DFT results

1. zincblende GaP, vanadium hopping between interstitial positions, charge state 0, unpaired electrons: 5: RPA+ on HSE06's orbitals migration barrier (in all three dimensions) 0.91 eV
2. (001) KVO2(SO4)·3H2O surface (P21, monoclinic), terminated by OH over O, from the bulk band edges: r²SCAN ionization energy 7.66 eV
3. (010) CP2Sc5 surface (Pbam, orthorhombic), terminated by Sc over P: r²SCAN surface energy 1.44 J/m²
4. HgCd2Te2Se (Cmc21), Cr on Cd's site: HSE transition level above valence band (+1/0) 0.13 eV, transition level below conduction band (+1/0) 0.88 eV
5. As4CdGe2Mg (I-4, tetragonal), Li substitutional on Mg, at the defect's most favorable μ limit: r²SCAN+rVV10 with HSE06 band edges formation energy with Fermi level at valence band top (charge 0) 1.05 eV, formation energy with Fermi level at valence band top (charge -1) 1.08 eV
6. MoN4Sr3 (C2/c, monoclinic), neutral Sr vacancy, Wyckoff position 8f (0.19, 0.47, 0.8), in the Sr-rich limit: r²SCAN formation energy 5.58 eV
7. In2V0.5Ti0.5O5 (Pnma, orthorhombic), random solid solution: HSE computed band gap 2.14 eV
8. O12Pb4Ti3Zr (I4mm, tetragonal), Tl substitutional on Pb: r²SCAN with HSE06 band edges (remark: further charges may be stable) transition level above valence band (+1/-1) 0.74 eV, transition level below conduction band (+1/-1) 2.59 eV
9. CaP2Sr2 (Ibam, orthorhombic), Eu substitutional on Ca: HSE transition level above valence band (+1/0) 0.13 eV, transition level below conduction band (+1/0) 1.83 eV
10. monoclinic HfO2 (P21/c), Al on Hf's site next to interstitial Li: HSE (remark: the host may rearrange around Al_Hf(+1)) binding energy (positive if they attract) (Fermi level at the host's own trapped hole's level) 0.58 eV
11. (100) Cu2Te3Zr surface (C2/m, monoclinic), terminated by Cu over Te: r²SCAN+rVV10 work function 4.50 eV
12. Ca2SnO4 (Pbam), Nd on Ca's site: r²SCAN with HSE06 band edges (remark: 4f levels left out) transition level above valence band (+1/0) 4.46 eV, transition level below conduction band (+1/0) 0.04 eV
13. wurtzite GaN, pair made of a Ca substitutional on Ga and a F substitutional on N: r²SCAN transition level above valence band (+1/-1) 2.52 eV
14. BaSi7N10 (Pc), interstitial H, in the growth that favours it most: r²SCAN with HSE06 band edges formation energy with Fermi level in mid gap 1.15 eV
15. (11-1) C14H26Cu2N4O10 surface (P-1, triclinic), terminated by H (out of HO) over O (out of HO) and H2O: r²SCAN+rVV10 computed gap at face 1.28 eV
16. Pb0.733La0.267S (Fm-3m, cubic), random solid solution: HSE (remark: The cell didn't keep the structure that is given, since its atoms lie 0.37 Å (rms) from their sites and it was strained by 5%, so its values are those of a distorted form) computed band gap 0.37 eV
17. (0001) Fe3GeTe2 surface (P63/mmc, hexagonal), terminated by Te over Fe: r²SCAN+rVV10 surface energy 0.22 J/m²
18. (121) NiO3Sm surface (Pnma, orthorhombic), terminated by O over 4 O and 2 Sm: r²SCAN tensile surface stress averaged over directions 0.3 N/m
19. ilmenite MgO3Ti, Ti vacancy: r²SCAN with HSE06 band edges unpaired electrons (charge +4) 0.00, unpaired electrons (charge +3) 1, unpaired electrons (charge +2) 0.00, unpaired electrons (charge +1) 1, unpaired electrons (charge 0) 0.00, unpaired electrons (charge -3) 1
20. alpha-SiZr, isolated Co solute atom: r²SCAN (remark: it replaces Si; with a chemical potential of -1.24 eV for the replaced atom) heat of solution from its element 0.18 eV
21. (131) orthorhombic O6Ta2Zn surface, terminated by 2 O over O and 2 O: r²SCAN surface energy 1.09 J/m²
22. Nb7Co6 (R-3m), (0001) surface, ending in Nb over Nb and Nb and, on the other side, ending in 3 Co over Nb: r²SCAN mean surface energy 2.50 J/m², mean tensile surface stress averaged over directions 1.7 N/m
23. NaPrO2 (I41/amd), interstitial H: HSE (remark: 4f levels left out) transition level above valence band (+1/-1) 3.58 eV, transition level below conduction band (+1/-1) 1.15 eV
24. (114) Cl10K4OW2 surface (I4/mmm, tetragonal), terminated by OCl2 (out of OCl4) over Cl and, on the other side, terminated by 2 Cl (out of OCl4) over Cl, WCl2, 4 K, WCl2, Cl and OCl4: r²SCAN+U+rVV10 mean surface energy 0.27 J/m², mean tensile surface stress averaged over directions 0.1 N/m
25. (001) PdSb2Sr2 surface (C2/m, monoclinic), terminated by Sr over Sb: r²SCAN+rVV10 work function 3.45 eV
26. BaZn3ScGaO7 (P63mc), (10-10) surface, ending in 2 O over BaZnScO, from the bulk band edges: r²SCAN electron affinity 2.66 eV
27. La0.375Y0.625ScO3 (Pnma, orthorhombic), random solid solution: HSE computed band gap 6.04 eV
28. Al5C3N (P63/mmc, hexagonal), N vacancy: DD-RSH-CAM (remark: further charges may be stable) transition level above valence band (+1/0) 2.55 eV, transition level below conduction band (+1/0) 0.02 eV
29. (-111) As2Cs4MnS8 surface (P-1, triclinic), terminated by S over 2 Cs, from the bulk band edges: r²SCAN+rVV10 electron affinity 2.54 eV
30. AgBi3Te5 (C2/m), Bi vacancy, site 4i at 0.03 0 0.29, in the growth that favours it most: r²SCAN+rVV10 with HSE06 band edges (remark: further charges may be stable) formation energy with Fermi level at valence band top (charge +1) 1.04 eV, formation energy with Fermi level at valence band top (charge -3) 1.10 eV
31. zincblende AsGa (F-43m, cubic), pair made of a Te substitutional on As and an As vacancy: r²SCAN (remark: the host may rearrange around Te_As–v_As(0); Te_As–v_As can rearrange into a lower defect) metastable transition level above valence band (+1/0) 0.19 eV
32. orthorhombic LaYO3 (Pnma), Zr on Y's site: r²SCAN with HSE06 band edges (remark: further charges may be stable) emission width at 300 K (hole capture at charge 0) 0.63 eV